compound	functional	remark	result
film of cubic TaN (100) on ThNi2 (10-10)	r²SCAN+rVV10	-	separation work 3.42 J/m²; shortest interfacial contact distance 1.93 Å; contact potential difference -1.74 eV
Sr2Ta2O7 (010) covered by WN (10-10)	r²SCAN+rVV10 with HSE06 band edges	this method failed a lab check: a barrier's change between two metals on one substrate	n-type barrier height 0.46 eV; p-type barrier height 3.90 eV
ThO2 (111) covered by NiGe (101)	r²SCAN+rVV10 with HSE06 band edges	this method failed a lab check: a barrier's change between two metals on one substrate	n-type barrier height 2.62 eV; p-type barrier height 3.41 eV
CdS0.25Te0.75/Cd0.875Mg0.125Se0.375Te0.625 heterostructure on CdS0.25Te0.75(001)	HSE06 with spin–orbit coupling	-	ΔE_c (Cd0.875Mg0.125Se0.375Te0.625 relative to CdS0.25Te0.75) 0.054 eV; ΔE_v (CdS0.25Te0.75 relative to Cd0.875Mg0.125Se0.375Te0.625) 0.118 eV; computed band gap E_g of CdS0.25Te0.75 1.156 eV; computed band gap E_g of Cd0.875Mg0.125Se0.375Te0.625 1.329 eV